* hcp-Ru STGB (11-22)[1-100] with Cr solute, segregation site: most open Ru, boundary area per solute atom = 0.95 nm²: r2SCAN meta-GGA (remark: this method missed its lab check) segregation energy ΔE_seg from a bulk Ru substitutional site (negative if bound) -0.07 eV
* fluorinated monoclinic HfO2(001), with 7.6 bridging F per nm², C atom (bonded to O and Mo; one of 6 alike) of intact adsorbed Mo(CO)6, coverage 0.95 per nm²: r2SCAN+rVV10 (remark: one of several forms of this termination; the surface is metastable, as it has a lower form) C-O bond distance 1.14 angstrom, C-Mo bond distance 2.07 angstrom, vertical distance above the highest heavy atom of the adsorbate-free surface 4.6 angstrom
* NH2/NH-terminated a-Si3N4 (4.3 NH2 nm⁻², 4.3 NH nm⁻²), etch step (*N)SiF3 + HF(g) + H2O(g) → *NH + H2O(g) + SiF4(g) (HF breaking the last Si-N back bond, with H2O as the proton's relay; once the site has reacted with 2 HF; the site also has a dative bond to *NH2), reacting Si initially bonded to three F (1.61, 1.61, 1.63 Å) and two N (1.72, 2.15 Å), breaking the 1.72 Å bond, cell area 1.16 nm²: transition-state theory on r2SCAN+rVV10 (remark: this method missed its lab check on barriers; a higher saddle may lie on the way; its edge-sharing tetrahedra may be unusually reactive; one patch of a glass that a learned potential made; one site of one small amorphous model; the surface is metastable, as it has a lower form) log10 of the rate constant in s⁻¹ for reaction from the adsorbed state at 25 °C -14.2, log10 of the rate constant in s⁻¹ for reaction from the adsorbed state at 250 °C -3.4, log10 of the rate constant in s⁻¹ for reaction from the adsorbed state at 600 °C 2.4
* Pca2_1 ZrO2 with 12.5 cat.% Al clustered on adjacent cation sites and compensating V_O on 3.12% of O sites, zero stress, Zr28Al4O62 supercell, homogeneous switching via Pbcm with O atoms crossing the cation planes: DFT (PBEsol) (remark: the same calculation in r2SCAN+rVV10 missed its lab check; real films switch at far lower fields) intrinsic E_c from the steepest slope of the path (forward) 14.2 MV/cm, intrinsic switching field from the maximum slope of the energy path, backward 11.4 MV/cm
* elementary step *CH3CH2CH3 → *CH3CHCH3 + *H on the Ni/Si-terminated (010) facet of NiSi in the cell setting with b < a < c: rev-vdW-DF2 length of the breaking C-H bond in the transition state 1.46 angstrom, rigid-slab imaginary frequency at the first-order saddle point, given as a positive number 1344 cm⁻¹, Bader charge on the adsorbate in the transition state (net) -0.30 e, ZPVE correction to the forward barrier height -0.18 eV
* clean 2×1 reconstruction of Si(001), using a four-dimer slab cell, neutral Ga atom on Si's site, cell cross-section 1.18 nm² parallel to the surface: RPBE//r2SCAN+rVV10 (remark: r2SCAN+rVV10 missed its lab check; includes a rearrangement of the surface; may include the trapping of the dopant's carrier) segregation energy from layer 9 to layer 2, negative if favorable -0.36 eV
* SiO2(101) (α-cristobalite, 4.9 single silanols/nm²), band of the Si-O stretch of OH bonded to Hf and Si (one mode per cell) at the reacting site before the step O-Hf(NEtMe)(OH)2* + H2O → O-Hf(OH)3* + HNEtMe (earlier: Hf(NEtMe)4 binds at O-H and loses NEtMe as HNEtMe, then H2O replaces the grafted group's NEtMe with OH, releasing HNEtMe (twice)), cell covering 1.6 square nanometres: r2SCAN+rVV10 (remark: such values missed their lab check in r2SCAN+rVV10) vibrational frequency in the harmonic approximation 861 cm⁻¹, harmonic frequency with H replaced by D 863 cm⁻¹
* bare amorphous InGaZnO4, band of the rock of CH3 bonded to Al (the higher in wavenumber of 2 such; one mode per cell) at the reacting site after the step AlMe2* → AlMe* + Me* (earlier: AlMe3 monomer dissociates at its bond to Me), cell covering 1.2 square nanometres: rev-vdW-DF2 (remark: not checked against measurements; one small patch, and a learned potential made the glass; the product may have lower forms) IR intensity per cell from the dynamic dipole normal to the surface 0.9 km/mol